| crystal | symmetry | system | theory | remark | maximum zone-center phonon frequency (no LO-TO splitting) [1/cm] | experiment |
|---|---|---|---|---|---|---|
| Heusler VFe2Al | - | -0.5% biaxial strain in the (001) plane | PET-OMat-S (machine-learned potential) | without LO-TO splitting | 383 | - |
| Fe2NiSn | P4/mmm | - | MACE-MPA-0 (machine-learned potential) | without LO-TO splitting | 247 | - |
| monoclinic SrGaTaO5 | C2/c | - | MACE-MPA-0 (machine-learned potential) | without LO-TO splitting | 863 | - |
| tetragonal Zr8Ni | I4/mmm | - | MACE-MPA-0 (machine-learned potential) | without LO-TO splitting | 155 | - |
| rhombohedral V3Cr3Sb2 | R32 | - | SevenNet-l3i5 (machine-learned potential) | without LO-TO splitting | 302 | - |
| cubic AlP | F-43m | on the lattice of AlAs | DFT-PBEsol | without LO-TO splitting | 379 | unstrained AlP (F-43m): zone-centre TO phonon = 54.6 meV (300 K) |
| tetragonal PdRuSi2 | P4mm | - | MACE-MPA-0 (machine-learned potential) | without LO-TO splitting | 362 | - |
| trigonal Ga2Al4Sb3As3 | P3m1 | - | GAM | without LO-TO splitting | 330 | - |
| monoclinic Lu2Bi4O9 | C2/m | - | MACE-MPA-0 (machine-learned potential) | without LO-TO splitting | 568 | - |
| hcp Ru | - | - | DFT-PBEsol | without LO-TO splitting | 265 | - |
| Fe5WSi4 | P4/mmm | - | DFT-PBEsol | without LO-TO splitting | 494 | - |
| orthorhombic RuPd4IrSi3 | Amm2 | - | MACE-MPA-0 (machine-learned potential) | without LO-TO splitting | 376 | - |
| rhombohedral ScYAsSb | R3m | - | DFT-PBEsol | without LO-TO splitting | 242 | - |
| orthorhombic TaRh2B4 | Immm | - | hybrid DFT (HSE06) | without LO-TO splitting | 762 | - |
| LaScAg2Cd2As4 | P3m1 | - | PET-OMAD-S (machine-learned potential) | without LO-TO splitting | 211 | - |
| triclinic C8H28F6N2O4V2 | P-1 | - | PET-OMat-S+D3(BJ) (machine-learned potential) | without LO-TO splitting | 3192 | - |
| orthorhombic AuPdNiGa | Pmmm | - | MACE-MPA-0 (machine-learned potential) | without LO-TO splitting | 191 | - |
| orthorhombic Zr2ZnAl | Pmmm | - | GAM | without LO-TO splitting | 323 | - |
| orthorhombic C2H3P | Cmc2_1 | - | PET-OMat-S+D3(BJ) (machine-learned potential) | doubtful: it relaxed to a cell whose proportions differ from the given one's by over 8%; without LO-TO splitting | 2977 | - |
| Sr4SnGeO8 | Cmmm | - | rigid-ion Morse (force field) | without LO-TO splitting | 878 | - |
| orthorhombic Rb3ReO4 | Imm2 | - | DFT-PBEsol | without LO-TO splitting | 860 | - |
| tetragonal ZrCo3Al2 | P4/mmm | - | MACE-MPA-0 (machine-learned potential) | without LO-TO splitting | 337 | - |
| NbW6 | C2/m | - | MACE-MPA-0 (machine-learned potential) | without LO-TO splitting | 239 | - |
| monoclinic Ag2AlInO4 | P2/m | - | SevenNet-0 (machine-learned potential) | without LO-TO splitting | 591 | - |
| orthorhombic Fe3CoPtNi7 | Pmmm | - | DFT-PBEsol | without LO-TO splitting | 282 | - |
| rhombohedral RuCo3GeSi3 | R3 | - | PET-OMat-S (machine-learned potential) | without LO-TO splitting | 402 | - |
| orthorhombic ZrBi2Sb | Cmc2_1 | - | DFT-PBEsol | without LO-TO splitting | 175 | - |
| YBi | Pm-3m | - | DFT (LDA) | without LO-TO splitting | 106 | - |
| Mo3Rh | Pm-3n | - | DFT (r2SCAN) | without LO-TO splitting | 261 | - |
| tetragonal VCr2Mn3 | P4/mmm | - | MACE-MPA-0 (machine-learned potential) | without LO-TO splitting | 265 | - |
| tetragonal La2HfScGa4 | P4/mmm | - | PET-OMAD-S (machine-learned potential) | without LO-TO splitting | 223 | - |
| C16H6S6 | C2/c | at 3 GPa | rVV10 | without LO-TO splitting | 3186 | - |